We ran ωB97M-V//r²SCAN+rVV10 on AlMeCl2 adsorbed on Si(100)-(2×1), with one Cl on each dimer atom (coverage 0.85 per nm², reacted: split into AlCl3 (with Cl from the surface, unbound) and CH3 (on Si), 1 Al-C bond opened) (remark: not checked against measurements; counts from the monomer, though the vapour can be largely dimers; other products may be lower) and found that its reaction energy for chemisorption from the gas, with reaction at the surface (negative = exothermic) is -1.09 eV.

We ran PBE0-D3(BJ)//ωB97X-D3(BJ) on the gas-phase ion-pair formation e⁻ + IrCp(C2Me2)(CO) → IrCp(CO)⁻ + MeC≡CMe⁺ + e⁻ (C2Me2: 2-butyne) (remark: not checked against measurements) and found that its 0 K thermochemical threshold energy is 10.18 eV.

We ran r²SCAN+rVV10 on a surface Mo atom (bonded to 10 Mo, and to O and C of the adsorbate; 0.1 Å above the adsorbate-free surface's top heavy atom) beside the adsorbed product of the step Cu(acac)2 → Cu(acac)* + acac* on clean (110) surface of molybdenum (coverage 0.89 per nm²) (remark: the product may have lower forms) and found that its shortest Mo-Mo bond distance is 2.59 Å, its d_max(Mo–Mo) is 3.23 Å, its molybdenum–oxygen bond distance to the adsorbate is 2.17 Å and its molybdenum–carbon bond distance to the adsorbate is 2.50 Å.

When a near-interface interstitial H atom in the pseudomorphic Al0.25Ga0.75N-on-GaN(0001) stack (2.5 Å into the GaN from interface 2, the N face, (000-1), of GaN against Al0.25Ga0.75N, bonded to 1 N at charge +1, bonded to 3 Ga at charge -1) is calculated with HSE06 (remark: one site in one model), the integrated spin density in charge state 0 is 1 μ_B, the IAO charge of the H atom, charge state 0 is 0.05 e and the largest Hirshfeld atomic magnetic moment, on H, in charge state 0 is 0.36 μ_B.

We ran PBEsol on diffusion of silver along a Σ7 (321)[-111] symmetrical tilt grain boundary in face-centered cubic gold (remark: the same calculation in r2SCAN missed its lab check) and found that its total activation energy for diffusion along [-111] is 0.93 eV and its total activation energy for diffusion along [1-45] is 1.01 eV.

We ran HSE06 on Sr and Ti co-doped wurtzite GaN (12.5% and 12.5% of cation sites, respectively) (stress-free, one quasi-random Ga36Sr6Ti6N48 cell, single domain) (remark: not checked against measurements) and found that its elastic constant C11 is 265 GPa, its elastic constant C12 is 124 GPa, its elastic constant C13 is 100 GPa, its elastic constant C33 is 276 GPa and its elastic constant C44 is 72 GPa.

When the aqueous cleavage of the Si-H bond of SiH(SiH3)2-H (a cluster model of silicon) by F⁻ with NH4⁺ (3 further explicit waters, etchant at 1 mol/L, its parts already together, associative path) is calculated with r²SCAN-D4/SMD//B3LYP-D4 (remark: this method missed its lab check; the change with temperature is unreliable), the common logarithm of the transition-state theory (TST) rate per bond per second with 1 molar pre-associated etchant at 80 °C is -1.4.

We ran PBEsol on Zr substituting for Ni at the Σ9 (221)[1-10] symmetric tilt grain boundary in CsCl-type NiAl (one Zr atom per 0.25 nm² of boundary, pulled along its normal at 0 K with the lateral lattice held, 56-site bicrystal 4.0 Å across at its narrowest with boundaries 14 Å apart, strain counted from the clean bicrystal's length, tension positive) (remark: a lower structure of the boundary may exist) and found that its σnn(ε = 0%) is -8.8 GPa, its σnn(ε = 3%) is -0.7 GPa, its σnn(ε = 6%) is 5.8 GPa and its σnn(ε = 9%) is 10.4 GPa.

When one HCl molecule on freestanding N-doped porous graphene (pore of one missing six-atom ring, 6 substitutional N atoms at the rim) is calculated with r²SCAN+rVV10, the ZPE correction to the energy of the transition state for passing through, relative to the free gas is 0.075 eV.

When a Si dangling bond (backed by three O) near the interface of SiO2 on the polar faces of 4H-SiC (4.6 Å into the amorphous SiO2 from interface 1, the Si face, (0001), of 4H-SiC against SiO2) is calculated with HSE06 (remark: one site in one model; this method missed its lab check), the E(0/-1) − EV, with EV of amorphous SiO2 is 5.46 eV and the (0/-1) charge transition level below the CBM of amorphous SiO2 is 2.01 eV.

We ran PBE0-D3(BJ)//ωB97X-D3(BJ) on cleavage of the VCl–O bond in gas-phase VOCl (remark: not checked against measurements) and found that its 0 K bond dissociation energy is 6.21 eV.

We ran HSE06 on Gd,Nb-codoped polar orthorhombic ZrO2 (Pca2₁) with 6.25% Gd and 6.25% Nb on the cation sites (stress-free, one quasi-random Zr28Gd2Nb2O64 cell, single domain, axis 1 the long one and 3 along the polarization as counted from fluorite) (remark: not checked against measurements) and found that its e33 is -1.56 C m⁻², its e31 is -2.39 C m⁻², its e32 is -1.95 C m⁻², its e15 is -0.37 C m⁻² and its e24 is 0.72 C m⁻².

When the etch step (*NH)(*O)2SiF + HF(g) + HF(g) → (*O)2SiF2···*NH2 + HF(g) (HF adding across the Si-N back bond, with a second HF as the proton's relay; NH in place of one of the site's O neighbours) on α-cristobalite SiO2(101) with 4.9 single silanols per nm² (1.63 nm² cell) is calculated with RPBE//r²SCAN+rVV10 (remark: r2SCAN+rVV10 missed its lab check on barriers), the Ea from the adsorbed state is 0.64 eV, the transition state energy with respect to the separated reactants is 0.06 eV and the backward barrier from the adsorbed product state is 0.28 eV.

When the dissociation of SiI2OC(CH3)(CHC(CH3)(O))* into acac* and SiI2* on Si-terminated CoSi2(111) (acac: acetylacetonate) is calculated with harmonic transition-state theory on rev-vdW-DF2 (remark: this method missed its lab check on barriers), the log10 kf(200 °C) in s⁻¹ is 7.1, the log10 kf(300 °C) in s⁻¹ is 8.4, the log10 kf(400 °C) in s⁻¹ is 9.3 and the log10 of the reverse rate coefficient in s⁻¹ per surface site at 300 °C, for unit coverages of the reacting species is 10.8.

We ran rev-vdW-DF2 on the reaction cyclo[CH2CH2CH2CH2CH2CH2CH2CH]* → cyclo[CH2CH2CH2CH2CH2CH2CHCH]* + H* on Al/Ir-terminated IrAl(110) (remark: not checked against measurements) and found that its surface reaction energy ΔE, each adsorbate in its own cell is -0.76 eV.

When N on O's site in α-SnO (space group P4/nmm) (charge -1) is calculated with r2SCAN, the ⟨q_Bader⟩ over 4 Sn atoms at 2.2 Å from the defect centre is 1.25 e, the ⟨q_Bader⟩ over 4 O atoms at 2.8 Å from the defect centre is -1.32 e, the ⟨q_Bader⟩ over 4 O atoms at 3.8 Å from the defect centre is -1.32 e and the ⟨q_Bader⟩ over 3 Sn atoms at 4.2 Å from the defect centre is 1.31 e.

When the reaction O-H* + Mo(NtBu)2(NMe2)2 → O-Mo(NtBu)2(NMe2)* + HNMe2 (Mo(NtBu)2(NMe2)2 = bis(tert-butylimido)bis(dimethylamido)molybdenum) on monoclinic ZrO2(-111), hydroxylated (4.5 bridging OH per nm²) (1.33 nm² cell) is calculated with optB88-vdW//r²SCAN+rVV10 (remark: r2SCAN+rVV10 missed its lab check on barriers; a lower path may exist; includes a rearrangement of the surface), the activation barrier relative to the adsorbed state is 0.56 eV.

We ran DD-RSH-CAM on an As interstitial defect in normal spinel MgAl2O4 (remark: a lower state may be missing; an unsure finite-size correction; the host's gap may be too wide; this method missed its lab check) and found that its ε(3+/5+) − Ev is 3.41 eV and its Ec − ε(3+/5+) is 5.83 eV.

We ran scalar-relativistic r²SCAN on an isolated neutral Cr–In atom pair (lowest electronic state found) and found that its energy gap between the two lowest electronic configurations found at 2.6 Å is 0.20 eV.

We ran r²SCAN on r²SCAN+rVV10 geometries on one H2 molecule in amorphous SiC:H dielectric whose H atomic fraction is 42% (represented by Si40C44H60) (at one cell's bottleneck, centred 1.23 Å from the nearest atom of the undisturbed glass, closest contact H to H 1.76 Å) (remark: not checked against measurements; the glass is a bond-switching model) and found that its energy barrier for permeation from the gas phase to the highest saddle point on the most favourable path through the glass is 0.44 eV and its bottleneck energy of the easiest diffusion path through the glass, relative to the most stable site is 0.46 eV.

When the reaction SiHCl2* → SiCl2* + H* on Rh(111) is calculated with RPBE//rev-vdW-DF2 (remark: not checked against measurements), the surface reaction energy ΔE, each adsorbate in its own cell is -0.90 eV.

We ran a collision-limit estimate on r²SCAN-D4//PBE0-D3(BJ) on the gas-phase reaction [Sn(OiPr)2]2 → 2 Sn(OiPr)2 (remark: not checked against measurements) and found that its log10 of the upper-bound first-order rate constant (s⁻¹) in the high-pressure limit at 200 °C is 3.5, its log10 of the upper-bound first-order rate constant (s⁻¹) in the high-pressure limit at 300 °C is 6.6 and its log10 of the upper-bound first-order rate constant (s⁻¹) in the high-pressure limit at 400 °C is 8.7.

We ran r²SCAN+rVV10//rev-vdW-DF2 on the H-elimination step cyclo[C(CHCH2)CHCHCHCH]* → cyclo[C(CHCH)CHCHCHCH]* + H* on an Ru(10-11) slab (remark: not checked against measurements) and found that its surface reaction energy ΔE, each adsorbate in its own cell is -0.37 eV.

When an O atom (bonded to 3 In and 1 Ga; 2.78 Å from the defect) at an O vacancy (charge 0; the missing O was bonded to 3 In and 1 Ga; nearest metals Ga at 1.7 Å, In at 2.0 Å, In at 2.5 Å, In at 2.7 Å and In at 3.2 Å) in amorphous In-Ga oxide (In:Ga = 1:1) is calculated with r2SCAN (remark: not checked against measurements; a learned potential made the glass; it may ionize in a larger cell; with the core hole its sign may differ), the initial-state O 1s binding energy relative to the average for oxygen in the defect-free film is 0.75 eV and the initial-state chemical shift of the O 1s XPS binding energy from the same atom's defect-free value is 0.26 eV.